Simulation summary

Calculations on LaSc2Ni (P4/mmm) with DFT-PBEsol yield a density of states N(E) averaged over approximately E_F ± 0.2 eV of 1.132 states/eV per atom, a Fermi velocity averaged over the Fermi surface of 3.132 10⁵ m/s, an arithmetic mean of the Voigt and Reuss shear moduli of 30.19 GPa, an E_Hill of 77.54 GPa, an elastic tensor component C11 of 113.3 GPa and an elastic tensor component C12 of 42.57 GPa.